Computed values

## antipolar Pbca HfO2 (100) slab in vacuum (6 cation layers), indexing cell 10.0 × 5.2 × 5.0 Å, biaxial strain: -3%, adsorbates: none
HSE06 on r2SCAN+rVV10 geometries results
remark: this method missed its lab check; it may have no barrier to the lower form; only metastable; the k-mesh can miss a band edge
ionization energy (IE) from the bulk VBM to the mean vacuum level of the two faces: 9.02 eV